DFT results

crystal & method & remark & result \\
\hline
amorphous Si34Ti7Te59 oxide & r²SCAN with HSE06's shift & a learned potential made the glass & computed Tauc gap 3.82 eV; refractive index at 633 nm 1.959 \\
amorphous Ge38Te35Se27 & r²SCAN with HSE06's shift & a learned potential made the glass; this method failed a lab check: Tauc gap, between like materials & computed Tauc gap 0.697 eV \\
amorphous Hf75Lu25 oxide & r²SCAN with HSE06's shift & a learned potential made the glass & computed Tauc gap 5.54 eV; refractive index at 633 nm 2.055 \\
amorphous Nb$_{2}$O$_{5}$-SiO$_{2}$-GeO$_{2}$ (34.6 mol% SiO$_{2}$ and 15 mol% GeO$_{2}$, balance Nb$_{2}$O$_{5}$) & r²SCAN with HSE06's shift & a learned potential made the glass & computed Tauc gap 4.42 eV; refractive index at 633 nm 1.892 \\
amorphous Hf30Si30Ta24Nb16 oxide & r²SCAN with HSE06's shift & a learned potential made the glass & computed Tauc gap 4.64 eV; refractive index at 633 nm 1.931 \\
amorphous La41Al28Hf17Si14 oxide & r²SCAN with HSE06's shift & a learned potential made the glass & computed Tauc gap 5.96 eV; refractive index at 633 nm 1.888 \\
amorphous ZrO$_{2}$-SiO$_{2}$-La$_{2}$O$_{3}$ (29.5 mol% SiO$_{2}$ and 13.6 mol% La$_{2}$O$_{3}$, balance ZrO$_{2}$) & r²SCAN with HSE06's shift & a learned potential made the glass & computed Tauc gap 5.44 eV; refractive index at 633 nm 1.961 \\
amorphous HfO$_{2}$-SiO$_{2}$ (32 mol% SiO$_{2}$, balance HfO$_{2}$) & r²SCAN with HSE06's shift & a learned potential made the glass & computed Tauc gap 5.67 eV; refractive index at 633 nm 1.910 \\
amorphous La$_{2}$O$_{3}$-SiO$_{2}$-HfO$_{2}$ (37.9 mol% La$_{2}$O$_{3}$ and 22.1 mol% HfO$_{2}$, balance SiO$_{2}$) & r²SCAN with HSE06's shift & a learned potential made the glass & computed Tauc gap 5.72 eV; refractive index at 633 nm 1.917 \\
amorphous Sb$_{48}$Te$_{40}$In$_{12}$ & r²SCAN with HSE06's shift & a learned potential made the glass; this method failed a lab check: Tauc gap, between like materials & computed Tauc gap 0.383 eV \\
amorphous Ga$_{2}$O$_{3}$/ZrO$_{2}$-doped HfO$_{2}$ (15.6 mol% Ga$_{2}$O$_{3}$ and 6.9 mol% ZrO$_{2}$) & r²SCAN with HSE06's shift & a learned potential made the glass & computed Tauc gap 5.38 eV; refractive index at 633 nm 2.054 \\
amorphous Te$_{40}$Sb$_{38}$Ge$_{22}$ & r²SCAN with HSE06's shift & a learned potential made the glass; this method failed a lab check: Tauc gap, between like materials & computed Tauc gap 0.376 eV \\
amorphous TiO$_{2}$/Al$_{2}$O$_{3}$-doped SiO$_{2}$ (15.4 mol% TiO$_{2}$ and 2.6 mol% Al$_{2}$O$_{3}$) & r²SCAN with HSE06's shift & a learned potential made the glass & computed Tauc gap 4.87 eV; refractive index at 633 nm 1.559 \\
amorphous ZnO-SiO$_{2}$-WO$_{3}$-HfO$_{2}$ (14 mol% SiO$_{2}$, 14 mol% WO$_{3}$ and 9 mol% HfO$_{2}$, balance ZnO) & r²SCAN with HSE06's shift & a learned potential made the glass & computed Tauc gap 3.85 eV; refractive index at 633 nm 1.953 \\
amorphous Te$_{54}$Sb$_{35}$S$_{11}$ & r²SCAN with HSE06's shift & a learned potential made the glass; this method failed a lab check: Tauc gap, between like materials & computed Tauc gap 0.732 eV \\
amorphous Si77Mg23 oxynitride with 68% N & r²SCAN with HSE06's shift & a learned potential made the glass & computed Tauc gap 4.88 eV; refractive index at 633 nm 1.886 \\